Calculated properties

* AuLaO₂ [P6₃/mmc, #194]: DFT-PBE E_form -2.24 eV/atom
* HfSTe [P6₃mc, #186]: DFT (LDA) E_form -1.10 eV/atom
* BiAl₃O₆ [Pm, #6]: DFT-PBEsol E_form -2.44 eV/atom
* HNiO₂ [C2/m, #12]: DFT (LDA) (remark: doubtful: it includes the strain energy of another functional's geometry) E_form -1.17 eV/atom [experiment: HNiO2 (phase not stated): formation enthalpy -391.2 kJ/mol (298 K)]
* Pb4SSeTe2 [P2/m]: DFT (r2SCAN) (remark: doubtful: it includes the strain energy of another functional's geometry) E_form -0.58 eV/atom
* MgMnSeTe [Pm, #6]: DFT-PBEsol E_form -0.54 eV/atom
* AuAlPBr [R3m, #160]: DFT-PBE (remark: doubtful: it includes the strain energy of another functional's geometry) E_form -0.23 eV/atom
* MgCoO₂ [R3̄m, #166]: DFT-PBEsol E_form -1.67 eV/atom
* Hf₂V₂GeSi [P4mm, #99]: DFT-PBEsol E_form -0.73 eV/atom
* Sc₂YN₃ [P3̄m1, #164]: DFT-PBEsol E_form -1.98 eV/atom
* Ge4S3Se [C2/m]: DFT-PBE E_form -0.20 eV/atom
* Sn₃Ge₅ [P4̄3m, #215]: PET-OMat-S (machine-learned potential) E_form 0.04 eV/atom